Calculated properties

We ran r²SCAN with half a core hole on an O atom (neighbours Ga at 1.83 Å (which has 4 O), Ga at 1.93 Å (5 O), Ga at 1.99 Å (5 O); 2.71 Å from the defect) at an O vacancy (charge +2; the missing O was bonded to 1 In and 2 Ga; nearest metals In at 2.0 Å, Ga at 2.7 Å, Ga at 3.0 Å, Ga at 3.2 Å and Ga at 3.7 Å) in low-density amorphous structure of InGaZnO4 at 4.75 grams per cubic centimetre (convolved with a 1 eV broadening function, energies calibrated on the observed peak of ZnO) (remark: not checked against measurements; a learned potential made the glass; includes a lasting rearrangement of the glass) and found that its oxygen K-edge photoabsorption cross section at peak 1 of 3 is 1.22 Mb, its peak absorption cross section at the oxygen K edge (2nd peak out of 3) is 0.87 Mb and its σ_peak (O K-edge XAS, peak 3 of 3) is 0.86 Mb.